With r2SCAN, we obtain for the 193Ir nuclear gamma resonance (NGR) spectrum of orthorhombic Ba2RhIrN2 (Pmmm) a nuclear quadrupole splitting of Ir of -8.89 mm/s, a V_zz(Ir) of -57.6 ×10²¹ V/m² and a quadrupole asymmetry parameter for iridium of 0.09. With r2SCAN+rVV10, we obtain for K2IrBr6 (C2/m) a D(E_F) with spin-orbit interaction of 0.11 per eV per atom. With r2SCAN, we obtain for tetragonal Ca4SnAs (P4/mmm) a total magnetic moment per atom of 0.00 Bohr magnetons per atom. Calculations on orthorhombic PdPtGa (Pnma) with r2SCAN yield a V_zz(Pt) of -12.8 ×10²¹ V/m² and a quadrupole asymmetry parameter for platinum of 0.42. With r2SCAN+SOC, we obtain for monoclinic MnN2Cl2 (C2/m) a magnetic anisotropy constant K of 0.011 MJ/m³ and a MCA energy of 0.0075 meV per magnetic atom. With r2SCAN+rVV10, we obtain for the orthorhombic LaLuO3(001)/cubic Y3Al5O12(110) interface an ideal work of separation (W_sep) of 2.34 J/m2 and an interface dipole of -0.57 eV. With r2SCAN with HSE06 band edges, we obtain for a Mg substitutional on Ga in beta-GaAlO3 (in the growth limit that most favours this defect) (remark: further charges may be stable) a formation energy for E_F in the middle of the band gap of 1.23 eV. Calculations on an Al substitutional on Zn in triclinic BiZn2VO6 (P-1) (Wyckoff position 2i (0.28, 0.91, 0.59), at the chemical potential limit that most favours the defect) with r2SCAN with HSE06 band edges (remark: further charges may be stable) yield a formation energy for E_F in the middle of the band gap of 0.25 eV.